Calculated properties

DFT-PBE gives a F3 Fe1 Na1(110) slab (Cmcm) (6.0 Å film) an ionization potential (IP) of 3.91 eV. DFT-PBE gives ordered Si0.5Sn0.5 (P3m1) an atomic volume of 27.8 Å³ per atom.